With r2SCAN meta-GGA, we obtain for B<sub>Si</sub>-B<sub>C</sub> in 3C-SiC [F-43m] (3C, charge state +1, point group C3v) (remark: may depend on the cell's size and k-points) an average B–C distance over 3 C neighbors of the defect B atom closest to C of 1.644 angstrom, an average B–Si distance over 3 Si neighbors of the defect B atom closest to Si of 1.944 angstrom and a total spin magnetic moment of 1 Bohr magnetons.